[DFT (r2SCAN)] α-Ga2O3 (space group R-3c), +1.2% biaxial strain in the (0001) plane: lattice constant a = 5.046 Å, lattice constant c = 13.32 Å, density = 6.357 g/cm³, mean distance to the nearest neighbour = 1.938 Å, shortest distance from Ga to its first shell of neighbours = 1.938 Å, longest distance from Ga to its first shell of neighbours = 2.084 Å; vs lab value: unstrained Ga2O3 (corundum, R-3c): density 6.44 g/cm³ (calculated from unit cell); unstrained Ga2O3 (α (corundum type), R-3c): a = 4.979, c = 13.429 Å (297 K, X-ray diffraction)